At the r2SCAN meta-GGA level, a Si dangling bond (backed by three Si) with added OH near the Al2O3/Si(001) interface (0.6 Å into the Si from interface 2, the lower (001) face of Si against Al2O3) (remark: one site in one model; its depth differs with its charge; this method missed its lab check) shows a relaxed O-H bond length, charge 0 of 0.972 Å, a harmonic O-H stretch frequency at charge 0 of 3632 cm^-1, an anharmonic O–H stretch-mode frequency at charge state 0 of 3428 cm^-1, a harmonic ν̃(O–D) for defect charge 0 of 2644 cm^-1 and a ν_anh(O-D), charge 0 of 2536 cm^-1.
At the r²SCAN ΔSCF on r²SCAN+rVV10 geometries level, a surface F atom (bonded to 2 Hf; 3.1 Å below the adsorbate-free surface's top heavy atom) beside intact adsorbed AlCl3 on monoclinic HfO2(-111) fluorinated to 18.3 F atoms/nm² (coverage 0.76 per nm²) (remark: its lab check passed, but had no case like this; the surface is metastable, as it has a lower form; a bond of the surface opens) shows a BE(F 1s) relative to E_vac of the surface prior to adsorption (single-line experimental calibration) of 693.31 eV.
At the r²SCAN with semicore states level, a Ga atom (bonded to 4 O at 1.85 to 1.89 Å) in amorphous In-Ga oxide (In:Ga = 1:1) (defect-free, quenched sample 6) (remark: such values missed their lab check; a learned potential made the glass) shows a quadrupole interaction constant C_Q of the ⁷¹Ga nucleus of -7.2 MHz.
At the optB86b-vdW level, a bilayer of α-In2Se3-type Al2Se3 (fourfold side down) on α-In2Se3-type Al2Se3 (fourfold side up) in AcBbA CbBaC stacking (sites lettered from the bottom, anions in capitals) (remark: not checked against measurements) shows an absolute VBM position (referenced to the vacuum above) of -6.592 eV and a vacuum-aligned CBM (top-side vacuum reference) of -5.025 eV.
According to ωB97M-V//ωB97X-D3(BJ), the gas-phase dissociation BMe2(CH2Ph)⁺ → BMe2⁺ + CH2Ph (remark: not checked against measurements) has a dissociation energy at 0 K of 1.62 eV.
According to harmonic transition-state theory on r²SCAN+rVV10//rev-vdW-DF2, the surface reaction HCHO(ads) → CH2(ads) + O(ads) on Cp-covered Ir(111) (1.9 Cp nm⁻²) (1.61 nm² cell) (remark: the same calculation in rev-vdW-DF2 missed its lab check on clean surfaces' barriers; the layer has a lower arrangement that the search missed; any barrier to entering the layer is left out) has a decadic logarithm of the reactive sticking coefficient at 300 °C in the absence of blocking by the layer of -2.7.
At the r2SCAN meta-GGA level, the recoil ejection of F from the surface of initially clean Si(100)-p(2×2) (asymmetric dimers) with 16.9 F/nm² added (kick along the outward normal to the F atom, which has 1 F-Si bond to the surface and is outermost, 1.18 nm² cell at 0 K) shows a length of the F-Si bond anchoring it to the surface prior to recoil of 1.59 Å and a Bader partial charge on the recoil fluorine atom before it is kicked of -0.83 e.
According to HSE06 on r²SCAN geometries, an O atom (bonded to 3 Ga and 1 Zn; 2.70 Å from the defect) at an O vacancy (charge 0; the missing O was bonded to 3 Ga; nearest metals Ga at 1.5 Å, Ga at 1.9 Å, Ga at 2.2 Å, Ga at 3.1 Å and Zn at 3.4 Å) in amorphous gallium zinc oxide with an atomic Ga:Zn ratio of 2:1 (remark: such values missed their lab check; a learned potential made the glass; includes a lasting rearrangement of the glass) has a ¹⁷O QCC (C_Q) of 2.45 MHz.
According to ωB97M-V/SMD//B3LYP-D4, the rupture of the Si–N linkage of Si(NH2)F2-N(SiH3)2, a molecular model of silicon nitride, by HF together with HCl in aqueous medium (3 further explicit waters, etchant at 1 mol/L, its parts already together, associative path) (remark: this method missed its lab check; in ωB97M-V/SMD it lies below a neighboring minimum, so is no barrier from that side) has a ΔG at 25 °C from the separated reactants to the first transition state (Si–F bond formation with hydrogen transfer) of 13.1 kJ mol⁻¹ and a TS3 free energy referenced to the free reactants (H transfer, 25 °C) of -43.1 kJ mol⁻¹.
According to harmonic transition-state theory on RPBE//rev-vdW-DF2, ScBr3* → ScBr2* + Br* on Sc-precovered Al/Sc-terminated Al3Sc(111) (10.3 Sc/nm²) (1.16 nm² cell) (remark: an adsorbed state may be short-lived; it may split as it lands; may be too fast, as any rise to the separated fragments isn't counted) has a log10(k_f/s⁻¹) at 200 °C of 7.5, a log10(k_f/s⁻¹) at 300 °C of 8.4 and a log10(k_f/s⁻¹) at 400 °C of 9.0.
According to HISS, interstitial O in amorphous InGaZnO4 (at a site where it rests at charge 0 as a peroxide ion, with O bonded to Ga at 1.95 Å, Ga at 2.16 Å, and O bonded to Zn at 1.99 Å, Ga at 2.03 Å) (remark: a learned potential made the glass; not checked against measurements, and a related check on crystals missed; one site in one model; includes a lasting rearrangement of the glass) has a (2-/0) thermodynamic transition level below the conduction band edge of 1.02 eV.
According to DFT (PBEsol), rutile-phase TiO2 containing 1 B in place of Ti and 1 F in place of O per 16 formula units (lowest arrangement found, stress-free, space group P1, the ideal rutile cell's axes a ≤ b, single domain at 0 K and fixed strain) (remark: the same calculation in r2SCAN+rVV10 missed its lab check; the rutile cell can't hold a distortion that may lower it; the cell is polar, so this may be a frozen ferroelectric's response; undoped rutile TiO2 comes out much too soft) has a c-axis large-signal dielectric constant κ for a ±1 MV/cm field swing of 194, a field-induced polarization at 1 MV/cm along c (stiffer field polarity) of 16.22 μC/cm2, a dielectric energy density at 1 MV/cm along the stiffer of the ±c directions of 7.40 J/cm³, an induced polarization at 1 MV/cm in the softer direction along the c axis of 17.87 μC/cm2 and an energy storage density at 1 MV/cm in the softer direction along the c axis of 7.99 J/cm³.
At the r²SCAN+rVV10 with HSE06 band edges level, the point defect Ta(i) in cubic ordered AlSb0.75As0.25 (P-43m) (an ordered alloy, in the growth that favours it most, with chemical potentials relative to the elements of -0.44 eV for Ta) (remark: a lower state may be missing; an unsure finite-size correction; not checked against measurements) shows a formation energy at the VBM for charge state +4 of 2.73 eV and a formation energy at the VBM for charge state +3 of 2.05 eV.
According to HSE06 hybrid DFT, Cd on Ga's site next to Mg on Ga's site in wurtzite GaN (P63mc) (charge -1, spin 1/2, about Cs symmetry, nucleus: Ga with 4 N at 1.92 to 1.97 Å, 4.43 Å from the atom with the most spin, mean of 2 alike) has a ⁶⁹Ga quadrupolar coupling constant C_Q of -10.1 MHz, an electric field gradient asymmetry parameter of 0.33, a ∫(ρ↑ − ρ↓) dV over the atom's Voronoi cell of 0.001 electrons, a N_p↑ − N_p↓ in the atom's PAW sphere of 0.001 electrons and a d-projected spin magnetization within the atom's PAW sphere of 0.001 electrons.
At the r2SCAN meta-GGA level, the N(P)-Zn(Ga) associate in zincblende GaP (in its lowest form at each charge) (remark: not checked against measurements) shows a lowest principal value of the elastic dipole tensor for q = -1, E_F = E_VBM (positive = expansive) of -12.7 eV, a median eigenvalue of P_ij for q = -1 and E_F = E_v (positive = lattice expansion) of -12.7 eV and a largest elastic dipole eigenvalue at charge -1, Fermi energy at the valence-band maximum (positive if the lattice expands) of -11.5 eV.
According to RPBE on r²SCAN geometries, interstitial Sb diffusion in hexagonal B2Zr (P6/mmm) (remark: not checked against measurements) has an activation energy for migration within the (001) plane of 3.07 eV, an upper bound on the migration barrier for three-dimensional diffusion of 5.78 eV, an energy of the true interstitial relative to the lowest-energy configuration, in which it occupies a host site of 3.37 eV and a migration barrier for purely interstitial diffusion, without occupying a host lattice site of 2.78 eV.
According to r2SCAN meta-GGA, an O atom (bonded to 1 In and 3 Zn; to 4 Zn without the defect; 2.72 Å from the defect) at interstitial H (charge +1; as a hydroxyl; nearest metals Zn at 2.4 Å, Ga at 2.4 Å, In at 2.4 Å, Zn at 2.6 Å and In at 2.7 Å) in a-InGaZnO (In:Ga:Zn = 2:1:3) (remark: not checked against measurements; a learned potential made the glass; includes a lasting rearrangement of the glass; without the cell's charged background, about 0.2 eV higher per unit of positive charge; with the core hole its sign may differ) has an initial-state ΔBE(O 1s) vs. the O mean in the defect-free film of -0.41 eV and an initial-state oxygen 1s core-electron binding energy minus that of the same atom without the defect of -0.20 eV.
At the r²SCAN-D4/SMD//B3LYP-D4 level, the H3O⁺-promoted hydrolysis of the Si–N bond of the Si3N4 model cluster Si(NH2)3-NH2 in water (2 further explicit waters, etchant at 1 mol/L, associative path) (remark: this method missed its lab check) shows a relative Gibbs energy of the pre-reactive complex (25 °C, separated reactants as zero) of -37.8 kJ mol⁻¹, a ΔG of TS1 for Si-O bond formation at 25 °C with respect to the separate reactants of -21.7 kJ mol⁻¹, a Gibbs free energy at 25 °C of adduct intermediate Int1 referenced to the infinitely separated reactants of -37.3 kJ mol⁻¹, a free energy of the second transition state (3 hydrogen transfers) with respect to the isolated reactants at 25 °C of -37.5 kJ mol⁻¹, a ΔG of the second intermediate vs. separated reactants (adduct, 25 °C) of -109.0 kJ mol⁻¹ and a ΔG(TS3, Si–N cleavage) vs. separated reactants at 25 °C of -71.1 kJ mol⁻¹.
At the HSE06 hybrid DFT level, a gallium dangling bond back-bonded to three N atoms with an Br atom added, near the interface of SiO2 on the polar faces of GaN (0.7 Å into the GaN from interface 1, the Ga face, (0001), of GaN against SiO2) (remark: one site in one model; the site was built around H, so may be tight; a lower structure may be missing; the passivant also bonds to other atoms; a nearby site is lower; a lower state of another sort isn't counted; not checked against measurements) shows an energy required to remove the Br atom to a free neutral atom at fixed defect charge +1 of 0.46 eV.
At the HISS level, the Si_2O≡Si• dangling bond with added OH, near the HfSiO4/Si(001) interface (0.7 Å into the Si from interface 1, the upper (001) face of Si against HfSiO4) (remark: one site in one model; the site was built around H, so may be tight; a lower structure may be missing; not checked against measurements) shows a reaction energy for passivation exchanging atoms with gas-phase O2 and H2, Fermi level at mid-gap of Si, exothermic negative of -4.79 eV and a passivation reaction energy ΔE_r (products minus reactants, H2O source, 1/2 H2 by-product, E_F at mid-gap of Si) of -2.04 eV.
According to LAK on r²SCAN geometries, an In atom (neighbours O at 2.09, 2.15, 2.21, 2.22, 2.24 and 2.63 Å; nearest metal Zn at 3.13 Å; 5.18 Å from the defect) at an O vacancy holding one H (charge 0; as H on metal; the missing O was bonded to 1 In, 1 Ga and 2 Zn; nearest metals Ga at 1.6 Å, In at 2.0 Å, Zn at 2.6 Å, Zn at 2.7 Å and Zn at 2.7 Å) in amorphous In-Ga-Zn oxide (In:Ga:Zn = 5:1:6) (remark: a learned potential made the glass; it may ionize in a larger cell; this form is never the stable one in HSE06) has a s contribution to the local spin moment in the PAW sphere of 0.005 electrons, a n_p↑ − n_p↓ within the atomic PAW sphere of 0.002 electrons and a local d spin magnetization in the PAW sphere of 0.001 electrons.
According to r²SCAN on r²SCAN+rVV10 geometries, a C atom (bonded to 3 H and C) of intact adsorbed BuPO3H2 on (2×2)-O_hcp/Ru(0001) at θ_O = 0.25 (coverage 0.57 per nm²) has a ground-state Bader charge of C of 0.07 e, a Bader charge on C in the core-hole state, including the charge of the hole of -1.11 e and a gain in QTAIM electron population of the adsorbate due to the core hole (exaggerates the charge transfer) of 0.18.
According to PBEsol on HSE06 geometries, Ir on Al's site in wurtzite AlN (P63mc) (charge +1, spin 1/2, about C1 symmetry, nucleus: N with 3 Al at 1.87 to 1.92 Å and 1 Ir at 1.97 Å, 1.97 Å from the atom with the most spin) has a ¹⁴N isotropic hyperfine coupling constant of 6.96 MHz, a ¹⁴N dipolar HFCC A_dip (A∥ = A_iso + 2A_dip) of 5.96 MHz and a ∫(ρ↑ − ρ↓) dV over the atom's Voronoi cell of 0.117 electrons.
According to r²SCAN ΔSCF on r²SCAN+rVV10 geometries, an F atom (in F6Mo; bonded to Mo, and to Si of the surface) of reacted MoF6 (split into F5Mo (on Ge) and F (on Si)) on Si0.5Ge0.5(100) with Si–OH and Ge–H on every dimer, alternating sides along the dimer row (coverage 0.82 per nm²) (remark: its lab check passed, but had no case like this; one random arrangement of the alloy; other products may be lower) has a BE(F 1s) relative to E_vac of the surface prior to adsorption (single-line experimental calibration) of 690.56 eV.